Calculated properties

formula; case; method; result
interstitial hydrogen just below the iridium (111) surface; weakest-bound H at 15.5 atoms/nm² (9/cell), most stable subsurface site at depth ≤ 2.15 Å, others still adsorbed; rev-vdW-DF2; "H height above the topmost atoms of the clean surface -0.52 Å; minimum H–Ir interatomic distance 1.79 Å; nearest-neighbor H–H distance between this atom and the rest of the layer 2.25 Å; QTAIM charge of H -0.06 e"
atomic H on the Ru(0001) surface; the most weakly bound atom of an adsorbed layer of 15.7 H atoms/nm² (9 per cell), with the others left on the surface, most stable site; rev-vdW-DF2; "H height above the topmost atoms of the clean surface 1.10 Å; minimum H–Ru interatomic distance 1.89 Å; nearest-neighbor H–H distance between this atom and the rest of the layer 2.71 Å; QTAIM charge of H -0.21 e"
H in a subsurface interstitial site of stepped Mo(321); H areal density 1.8 nm⁻², energetically preferred site in the top 2.15 Å of the solid; rev-vdW-DF2; "H height above the topmost atoms of the clean surface -2.49 Å; minimum H–Mo interatomic distance 1.83 Å; QTAIM charge of H -0.46 e"
H in place of one Mo atom 5.0 Å below the Si-terminated tetragonal MoSi2(112) surface; H sits at the side of the vacancy, whose formation is included; rev-vdW-DF2; "H height above the topmost atoms of the clean surface -5.65 Å; H displacement from the ideal lattice site 1.52 Å; minimum H–Mo interatomic distance 1.80 Å; minimum H–Si interatomic distance 1.90 Å; QTAIM charge of H -0.40 e; largest shift in a host atom's position 0.22 Å"